formula  system  functional  lowest optical phonon at the zone centre (negative if imaginary) [cm⁻¹]
α-Al$_4$SiC$_4$  +1.5% equibiaxial strain in (0001), other strain components zero  PET-OMAD-S (machine-learned potential)  79.41